Calculated properties

formula	symmetry	functional	calculated direct band gap [eV]
orthorhombic barium thiosilicate	Pnma	DFT-HSE06	4.10
tetragonal CaB2C2	I4/mcm	DFT-HSE06	1.66